First-principles data

Q: What does PBE give for AlRe2Y2Sb (Amm2) (remark: doubtful: it includes the strain energy of another functional's geometry)?
A: The energy of formation is -0.26 eV/atom.